Simulation summary

r²SCAN on r²SCAN+rVV10 geometries gives an O atom (in C2H6InO3; bonded to C and O) of the adsorbed product of the step O-InMe2* + O3 → O-InMe(CH2-OOOH)* (earlier: InMe3 binds at O-H and loses Me as CH4) on hydroxylated α-cristobalite SiO<sub>2</sub>(101) (single silanols, 4.9 OH/nm²) (areal coverage of 0.61 per square nanometer) (remark: the product may have lower forms) a ground-state Bader charge of O of -0.54 e, an atoms-in-molecules (AIM) charge on O with the core vacancy present and its charge counted of -0.30 e and an increase in the adsorbate's Bader electron population with the core hole (an overestimate of the charge transfer) of 0.12. r²SCAN on r²SCAN+rVV10 geometries predicts that an O atom (bonded to H and C; donating an H bond to O) of intact adsorbed hexafluoroacetylacetone (enol) on amorphous Al<sub>2</sub>O<sub>3</sub> with 7.2 OH groups/nm² (areal coverage of 0.90 per square nanometer) (remark: one small patch, and a learned potential made the glass; the surface is metastable, as it has a lower form) has a ground-state Bader charge of O of -1.22 e, an atoms-in-molecules (AIM) charge on O with the core vacancy present and its charge counted of -0.73 e and an increase in the adsorbate's Bader electron population with the core hole (an overestimate of the charge transfer) of 0.20. r²SCAN predicts that Ti in an interstitial position (Ti<sub>i</sub>) in monoclinic HfO<sub>2</sub> (charge +2, atom: O with 1 Ti at 1.93 Å and 3 Hf at 2.16 to 2.25 Å, 1.9 Å from the defect) (remark: the ground state's spin is unsure) has a ground-state Bader charge of O of -1.31 e and an O Bader charge variation ΔQ with respect to the perfect lattice of -0.02 e. r²SCAN predicts that the Mg-O pair (Mg<sub>Zn</sub>–O<sub>i</sub>) in GaInO<sub>4</sub>Zn in P2/m, no. 10 (Ga and Zn ordered in rows, charge +2, atom: O with 2 O at 1.46 to 1.51 Å, 1 In at 2.29 Å and 1 Mg at 2.39 Å, part of the defect) has a ground-state Bader charge of O of -0.17 e.